With TASK, we obtain for a near-interface Si vacancy in a pseudomorphic Si₀.₅Ge₀.₅/Si(001) heterostructure (2.1 Å into the Si0.5Ge0.5 from interface 1, at a site bonded to 2 Ge + 2 Si) (remark: one site in one model; shallow levels aren't counted; a nearby site is lower; a lower state of another sort isn't counted) a stable charge with the Fermi level at the VBM of Si0.5Ge0.5 of 0.00 e and a stable charge with the Fermi level at the CBM of Si0.5Ge0.5 of -2 e. Calculations on the hydrogen interstitial (H_i) in the vicinity of the interface between HfO₂/SiO₂ and Si₀.₅Ge₀.₅(001) coherently strained to silicon (0.3 Å into the Si0.5Ge0.5 from interface 1, the upper (001) face of Si0.5Ge0.5 against SiO2, bonded to 1 Ge + 1 Si at charge +1, bonded to 1 Si at charge -1) with HISS (remark: one site in one model; shallow levels aren't counted) yield a stable charge with the Fermi level at the VBM of Si0.5Ge0.5 of 1 e and a stable charge with the Fermi level at the CBM of Si0.5Ge0.5 of -1 e. With DFT-r2SCAN, we obtain for a Si dangling bond backed by two Si and one Ge near the SiO₂/Si₀.₅Ge₀.₅(001) interface, with the Si₀.₅Ge₀.₅ strained to Si (0.8 Å into the Si0.5Ge0.5 from interface 2) (remark: one site in one model; shallow levels aren't counted) a stable charge with the Fermi level at the VBM of Si0.5Ge0.5 of 0.00 e and a stable charge with the Fermi level at the CBM of Si0.5Ge0.5 of -1 e.